Computed values

SrCu2SiSe4 in I-42m, in the CaCu2SiSe4 lattice; HSE06; calculated bandgap energy 2.3 eV
ordered InTe0.25Se0.5S0.25 in Cm, -1.5% isotropic strain within the (100) plane; HSE06+D3(BJ); atomic volume 28 Å³/atom
La4Mg3Ga in R-3m, uniaxially strained by -1.5% along [1-100]; MACE-MPA-0 (machine-learned potential); lowest ω_opt(Γ) (< 0 if imaginary) 58.57 cm^-1
Ag2TeI6 in P-31m; HSE06+D3 (remark: without LO-TO splitting); maximum zone-center phonon frequency (no LO-TO splitting) 158 cm^-1
Mg3AuGa3Ge2 in P-62m; r2SCAN; atomic volume 18 Å³/atom
Ag3AuAl4 in I4mm; EAM (force field); maximum phonon frequency at Γ (simulation cell) 235.7 cm^-1
TlCu3O2 in P2, at 20 GPa; r2SCAN; atomic volume 12 Å³/atom
Ta2CN in P3m1; MACE-MPA-0 (machine-learned potential); atomic volume 13 Å³/atom
WRu in Pm-3m, in the TiRu lattice; r2SCAN; N(E) within ~0.2 eV of EF 1.091 states/eV per atom; ⟨vF⟩ 4.989 10⁵ m/s; spin polarization near the Fermi level 30.20 %
orthorhombic silicon disulfide, shear strain of +3.6% between the [100] and [010] directions; HSE06+D3(BJ); calculated bandgap energy 3.9 eV
YLu2F3Br6 in C2/m, uniaxially strained by -0.5% along [001]; optB88-vdW; strain energy 0.073 meV per atom; σ (uniaxial, tension positive) -0.175 GPa
Ge4S3Te in R3m; vdW-DF3-opt1; ΔEf -0.1 eV per atom